Calculated properties

When the reaction O-H* + MoCl5 → O-MoCl4* + HCl at a full inhibitor layer of acetylacetone (enol) (bound by Hacac + OH* → C5H7O2* + H2O; 2.0 per nm²), less one molecule per cell, on amorphous TiO2 with 4.1 OH per nm² (1.46 nm² cell) is calculated with r2SCAN+rVV10 (remark: not checked against measurements; one patch of a glass that a learned potential made), the transition-state energy relative to the separated reactants is -0.99 eV, the activation barrier from the adsorbed state is 0.21 eV, the inhibitor-induced shift in transition-state energy (inhibited minus uninhibited surface, each at its best site) is -0.01 eV, the energy change of reaction from isolated reactants to adsorbed products is -1.28 eV and the E(separated products) − E(separated reactants) is -0.85 eV.
When a free-standing (100) film of 2 cation layers cut from non-polar orthorhombic (Pbcn) Hf0.5Zr0.5O2 (indexed on a 4.9 × 5.7 × 5.2 Å cell, Hf and Zr in alternate planes, bare) is calculated with one-shot HSE06 on r2SCAN+rVV10 orbitals and geometries (remark: not checked against measurements; the film left that phase as it relaxed, and what it became depends on the search; the k-mesh can miss a band edge), the mean ionization potential (IP) of the top and bottom surfaces is 7.41 eV, the χ (mean of both faces) is 1.65 eV and the calculated energy gap (counting any surface states) is 5.76 eV.